DFT results

DFT (PBEsol) predicts that ordered Mg0.5Zn0.5S0.25Se0.25Te0.5 in No. 81 has a cell volume per atom of 26.1 Å³ per atom.

DFT (PBEsol) predicts that RuPtNi$_2$ in I-4m2, no. 119 has a cell volume per atom of 12.3 Å³ per atom.

MEAM (force field) gives Pd$_4$Cu$_5$ in I4/mmm, no. 139 a cell volume per atom of 12.7 Å³ per atom.

DFT (PBEsol) predicts that HfZrSn2S8 in C2/m has a cell volume per atom of 22.9 Å³ per atom.

DFT (PBEsol) predicts that Ga4PSb3 in P-43m has a cell volume per atom of 26.2 Å³ per atom.

hybrid DFT (HSE06) predicts that Ba$_2$CrF$_6$ in Cmce, no. 64 has a cell volume per atom of 16.0 Å³ per atom.

DFT (r2SCAN) predicts that La$_6$GaSb$_2$ in P-62m, no. 189 has a cell volume per atom of 32.2 Å³ per atom.

hybrid DFT (HSE06) predicts that CdHg$_2$Zn$_2$Te$_5$ in R3m, no. 160 has a cell volume per atom of 32.8 Å³ per atom.

OFR2 predicts that SrCdNi6O8 in Pm-3 has a cell volume per atom of 10.1 Å³ per atom.

PET-OMAD-S (machine-learned potential) predicts that Nb8In in I4/mmm has a cell volume per atom of 18.0 Å³ per atom.

r2SCAN+SOC predicts that LaScAgGa in F-43m, no. 216 has a cell volume per atom of 23.7 Å³ per atom.

SevenNet-0 (machine-learned potential) predicts that Rb$_2$CaZn$_2$Se$_4$ in C2/m, no. 12 has a cell volume per atom of 29.1 Å³ per atom.